compound & case & method & remark & result \\
\hline
EtOH adsorbed on GaN(0001), with H on three in four of the top Ga atoms & molecular adsorption, coverage 0.95 nm⁻² & r2SCAN+rVV10 & the slab has an unscreened polarization field & net charge of the adsorbed species by Bader partitioning 0.04 e; change in vacuum level on adsorption -0.99 eV \\
OH* on Ir(211) at an acac precoverage of 1.6 nm⁻² & 1.82 nm² cell, acac: acetylacetonate & rev-vdW-DF2 & the layer has a lower arrangement that the search missed; the search may have missed a lower arrangement of the layer & net charge of the adsorbed species by Bader analysis -0.42 e; ΔWF on adsorption -0.02 eV; highest harmonic vibrational frequency of the adsorbate 3581 cm^-1 \\
Al(C$_2$H$_5$)$_3$ on Al-terminated Al$_3$Ti(110) with 17.1 preadsorbed Al atoms per nm² & surface cell area 1.4 nm² & rev-vdW-DF2 & - & net charge of the adsorbed species by Bader analysis -0.20 e; ΔWF on adsorption 0.05 eV; highest harmonic vibrational frequency of the adsorbate 2984 cm^-1 \\
O$_3$ on the bare dimer-reconstructed (100) surface of diamond, (2×1) with symmetric dimers & molecular adsorption, coverage 0.99 nm⁻² & r2SCAN+rVV10 & a lower magnetic state wasn't used & net charge of the adsorbed species by Bader partitioning -1.18 e; change in vacuum level on adsorption 0.31 eV \\
perfluoro-1,3-butadiene on the bare Cu(100) surface & molecular adsorption, coverage 0.99 nm⁻² & r2SCAN+rVV10 & - & net charge of the adsorbed species by Bader partitioning -0.95 e; adsorbate-induced work-function shift, Δφ 0.57 eV \\
monatomic fluorine adsorbed on the Si-terminated (112) facet of tetragonal-phase WSi$_2$ after adsorption of 4.8 oxygen atoms per square nanometer & surface cell area 1.24 nm² & rev-vdW-DF2 & the surface itself rearranges & net charge of the adsorbed species by Bader analysis -0.86 e; ΔWF on adsorption 0.10 eV; highest harmonic vibrational frequency of the adsorbate 646 cm^-1 \\
bare Ge(111)-(2×2) with adatoms and rest atoms, with adsorbed CO & molecular adsorption, coverage 0.60 nm⁻² & r2SCAN+rVV10 & at best metastable, as a reacted form is lower in r2SCAN+rVV10 & net charge of the adsorbed species by Bader partitioning -0.04 e; change in vacuum level on adsorption 0.00 eV \\
atomic H adsorbed on Ru(0001) precovered with 1.9 cod per nm² & 1.59 nm² cell, cod: 1,5-cyclooctadiene & rev-vdW-DF2 & - & net charge of the adsorbed species by Bader analysis -0.28 e; ΔWF on adsorption -0.02 eV; highest harmonic vibrational frequency of the adsorbate 1126 cm^-1 \\
Al(CH3CH(CH2)CH3)(acac) adsorbed on Al-terminated Ni2Al3(10-11) & acac: acetylacetonate & rev-vdW-DF2 & - & net charge of the adsorbed species by Bader analysis -2.40 e; work function shift on adsorption at 1 adsorbate per 1.93 nm² -0.10 eV; highest harmonic vibrational frequency of the adsorbate 3025 cm^-1 \\
N adsorption on bare β-Si$_3$N$_4$(10$\bar{1}$0) & areal density of adsorbates: 0.76 nm⁻² & r2SCAN+rVV10 & a bond of the surface opens & net charge of the adsorbed species by Bader partitioning -1.71 e; change in vacuum level on adsorption -0.25 eV; absolute Hirshfeld spin moment of the adsorbate 0.67 Bohr magnetons \\
additional Cl atom adsorbed on the Si-terminated (111) surface of NiSi$_2$ carrying 8.7 preadsorbed Cl per nm² & surface cell area 1.15 nm² & rev-vdW-DF2 & the surface itself rearranges; the layer rearranges into a higher form than its reference, and a lower one may exist & net charge of the adsorbed species by Bader analysis -0.69 e; ΔWF on adsorption -0.05 eV; highest harmonic vibrational frequency of the adsorbate 332 cm^-1 \\
N(CH$_3$)$_2$ on Si-terminated NbSi$_2$(10$\bar{1}$2) with 13.7 preadsorbed Si atoms per nm² & surface cell area 1.53 nm² & rev-vdW-DF2 & the surface itself rearranges; the layer rearranges into a higher form than its reference, and a lower one may exist; the layer has a lower arrangement that the search missed & net charge of the adsorbed species by Bader analysis -0.72 e; ΔWF on adsorption -0.29 eV; highest harmonic vibrational frequency of the adsorbate 2997 cm^-1 \\
atomic H adsorbed on Ni-terminated δ-Ni2Si(100) (axes b < a < c) precovered with 11.5 H per nm² & 1.05 nm² cell & rev-vdW-DF2 & - & net charge of the adsorbed species by Bader analysis -0.42 e; ΔWF on adsorption 0.00 eV; highest harmonic vibrational frequency of the adsorbate 1561 cm^-1 \\
Al(C$_2$H$_5$)$_3$ on Al-terminated Al$_3$Ta(110) with 17.2 preadsorbed Al atoms per nm² & surface cell area 1.4 nm² & rev-vdW-DF2 & - & net charge of the adsorbed species by Bader analysis -0.20 e; ΔWF on adsorption 0.06 eV; highest harmonic vibrational frequency of the adsorbate 2985 cm^-1 \\
MoBr adsorbed on Mo/Si-terminated tetragonal MoSi2(110) & - & rev-vdW-DF2 & - & net charge of the adsorbed species by Bader analysis -0.14 e; work function shift on adsorption at 1 adsorbate per 1.25 nm² 0.63 eV; highest harmonic vibrational frequency of the adsorbate 305 cm^-1 \\
Ti(HCl)Cp(NH)Cl2 adsorbed on N/Ti-terminated TiN(100) & - & rev-vdW-DF2 & a bond is so stretched that an adsorbate may be little more than its pieces; some starts fell apart, so it may be short-lived & net charge of the adsorbed species by Bader analysis -1.19 e; work function shift on adsorption at 1 adsorbate per 1.34 nm² 0.63 eV; highest harmonic vibrational frequency of the adsorbate 3410 cm^-1 \\
ring fragment cyclo[CH(SiCl)CHCHCHCH] adsorbed on the Si-terminated Mo$_5$Si$_3$(110) facet & - & rev-vdW-DF2 & - & net charge of the adsorbed species by Bader analysis -1.14 e; work function shift on adsorption at 1 adsorbate per 1.01 nm² -0.35 eV; highest harmonic vibrational frequency of the adsorbate 3096 cm^-1 \\
HCHO on CO/Mo(110) at a precoverage of 12.5 CO/nm² & surface cell area 1.12 nm² & rev-vdW-DF2 & - & net charge of the adsorbed species by Bader analysis -0.68 e; ΔWF on adsorption 0.15 eV; highest harmonic vibrational frequency of the adsorbate 3155 cm^-1 \\
SiH3Cl adsorbed on Co/Si-terminated CoSi(100) precovered with 2.6 acac per nm² & 1.56 nm² cell, acac: acetylacetonate & rev-vdW-DF2 & - & net charge of the adsorbed species by Bader analysis -0.22 e; ΔWF on adsorption 0.04 eV; highest harmonic vibrational frequency of the adsorbate 2227 cm^-1 \\
H/TaSi$_2$(10$\bar{1}$2) (adatom, Si-terminated surface, preadsorbed F at 15.7 nm⁻²) & surface cell area 1.53 nm² & rev-vdW-DF2 & the surface itself rearranges; the layer rearranges into a lower form than its reference; the layer has a lower arrangement that the search missed; the search may have missed a lower arrangement of the layer; may include a further rebuilding of the surface & net charge of the adsorbed species by Bader analysis -0.53 e; ΔWF on adsorption 0.04 eV; highest harmonic vibrational frequency of the adsorbate 1526 cm^-1 \\
Al(CH$_3$)$_2$Cl adsorbate on the Al-terminated (100) surface of RuAl precovered with 2.5 C₂H₅C₅H₄ per nm² & surface cell area 1.61 nm² & rev-vdW-DF2 & the search may have missed a lower arrangement of the layer & net charge of the adsorbed species by Bader analysis -0.38 e; ΔWF on adsorption 0.17 eV; highest harmonic vibrational frequency of the adsorbate 3049 cm^-1 \\
adsorbed SiH$_3$SiH$_2$ on Si-terminated Mo$_3$Si(110) carrying 5.9 pre-adsorbed O per nm² & surface cell area 1.35 nm² & rev-vdW-DF2 & the layer rearranges into a higher form than its reference, and a lower one may exist; an adsorbate has partly split & net charge of the adsorbed species by Bader analysis -0.34 e; ΔWF on adsorption -0.23 eV; highest harmonic vibrational frequency of the adsorbate 2147 cm^-1 \\
atomic N adsorbed on bare tetragonal SrTiO3(001), TiO2-ended & areal density of adsorbates: 0.83 nm⁻² & r2SCAN+rVV10 & the real surface's reconstruction is left out; a bond of the surface opens & net charge of the adsorbed species by Bader partitioning -0.51 e; change in vacuum level on adsorption 0.18 eV; absolute Hirshfeld spin moment of the adsorbate 0.55 Bohr magnetons \\
EtSH adsorbed on bare monoclinic ZrO2(001) & molecular adsorption, coverage 0.93 nm⁻² & r2SCAN+rVV10 & the surface is metastable, as it has a lower form; at best metastable, as a reacted form is lower in r2SCAN+rVV10 & net charge of the adsorbed species by Bader partitioning 0.06 e; change in vacuum level on adsorption -0.65 eV \\
CH$_3$ adsorbed on the Si-terminated (011) surface of MnP-type RhSi (axes b < a < c) with 12.6 Si per nm² adsorbed beforehand & surface cell area 1.58 nm² & rev-vdW-DF2 & the search may have missed a lower arrangement of the layer & net charge of the adsorbed species by Bader analysis -0.62 e; ΔWF on adsorption -0.14 eV; highest harmonic vibrational frequency of the adsorbate 3025 cm^-1 \\
C5H5N on a pristine TaC(100) surface & molecular adsorption, coverage 0.78 nm⁻² & r2SCAN+rVV10 & - & net charge of the adsorbed species by Bader partitioning -0.06 e; adsorbate-induced work-function shift, Δφ -0.84 eV \\
CO adsorbed on Al/Rh-terminated RhAl(110) precovered with 5.9 Al(CH3) per nm² & 1.01 nm² cell & rev-vdW-DF2 & the layer rearranges into a higher form than its reference, and a lower one may exist & net charge of the adsorbed species by Bader analysis -0.26 e; ΔWF on adsorption 0.03 eV; highest harmonic vibrational frequency of the adsorbate 1933 cm^-1 \\
CoCl_ad on the CoAl(110) facet terminated by both Al and Co and already bearing Cl adatoms at an areal density of 6.6 nm⁻² & surface cell area 0.91 nm² & rev-vdW-DF2 & - & net charge of the adsorbed species by Bader analysis -0.49 e; ΔWF on adsorption 0.56 eV; highest harmonic vibrational frequency of the adsorbate 434 cm^-1 \\
MeOH adsorbed on α-quartz SiO2(0001) with 9.7 F per nm² & molecular adsorption, coverage 0.70 nm⁻² & r2SCAN+rVV10 & - & net charge of the adsorbed species by Bader partitioning 0.04 e; change in vacuum level on adsorption -0.67 eV \\
pentakis(dimethylamino)tantalum on bare aluminum (111) & molecular adsorption, coverage 0.91 nm⁻² & r2SCAN+rVV10 & some Bader basins are ill defined & net charge of the adsorbed species by Bader partitioning -0.07 e \\
AlH(CH$_3$)$_2$ on Al/Ni-terminated NiAl(110) with preadsorbed Cp (2.4 nm⁻²) & surface cell area 1.64 nm² & rev-vdW-DF2 & the layer rearranges into a higher form than its reference, and a lower one may exist; the search may have missed a lower arrangement of the layer & net charge of the adsorbed species by Bader analysis 0.10 e; ΔWF on adsorption 0.20 eV; highest harmonic vibrational frequency of the adsorbate 2993 cm^-1 \\
Pt(CO)/PtSi(011) (b < a < c setting, Si-terminated) with 15.8 Si/nm² preadsorbed & surface cell area 1.58 nm² & rev-vdW-DF2 & the surface itself rearranges; the search may have missed a lower arrangement of the layer & net charge of the adsorbed species by Bader analysis -0.99 e; ΔWF on adsorption 0.27 eV; highest harmonic vibrational frequency of the adsorbate 2004 cm^-1 \\